At the r²SCAN level, a (112̄0) slab of AgMg₂₆Se₂₆At (R3m, #160) shows a specific surface energy of 0.50 J m-2.